Simulation summary

Within ωB97M-V/C-PCM//B3LYP-D4, the aqueous cleavage of the Si-O bond of SiF3-OAl(OH)3⁻ (a cluster model of a silicate of Al) by HF2⁻ (3 further explicit waters, etchant at 1 mol/L, associative path) (remark: this method missed its lab check; continuum solvation is poor at so high a charge; includes the metal's uptake of water; the metal may hold too few waters; forms with a further bridge, which can be much lower, were left out) is found to have a Gibbs free energy of the third intermediate (adduct) relative to the separated reactants at 25 °C of 4.2 kJ/mol, a ΔG(TS4) vs. separated reactants (Si–O cleavage, 25 °C) of 31.3 kJ/mol and a G(product complex) − G(separated reactants) at 25 °C of -17.4 kJ/mol.

Within DD-r2SCAN, arsenic substituting for aluminum (As_Al) in w-AlN (overall spin moment 0 μB when the defect charge is +2, 1 μB when it is +1) (remark: one charge is never the lowest (negative U); such values missed their lab check) is found to have a photon energy of vertical emission on electron capture at charge +2, if radiative of 1.10 eV, a vertical optical ionization energy, electron to the conduction band, initial charge state +1 of 4.38 eV, a photon energy of vertical emission on hole capture at charge +1, if radiative of 2.27 eV and a vertical photoionization energy for hole emission from charge state +2 of 5.55 eV.

V_O defect in the interface region of Al2SiO5 on GaN(0001) (4.0 Å into the amorphous Al2SiO5 from interface 1, the Ga face, (0001), of GaN against Al2SiO5, at a site bonded to 2 Al + 1 Si, Fermi level at the VBM of GaN, against O2 molecules) was studied in DFT-r2SCAN (remark: one site in one model; a nearby site is lower; a lower state of another sort isn't counted; not checked against measurements), where its defect formation energy in charge state 0 equals 6.18 eV.

An O atom (neighbours Zn at 1.95 Å (which has 4 O), Zn at 1.98 Å (4 O), Zn at 1.98 Å (4 O), Zn at 2.04 Å (4 O)) in a-InGaZnO (In:Ga:Zn = 2:1:3) (defect-free, melt-quenched sample 4, broadened by 1 eV, energy scale aligned to the experimental peak of ZnO) was studied in LAK with a full core hole on r2SCAN geometries (remark: such values missed their lab check; a learned potential made the glass), where its E_onset (O K-edge, σ = 0.25 Mb) equals 531.83 eV, its O K-edge XAS centroid (528–548 eV) equals 538.55 eV, its location of the 1st of 2 maxima in the O K-edge absorption cross-section equals 537.5 eV and its photon energy of O K-edge absorption peak 2 of 2 equals 543.9 eV.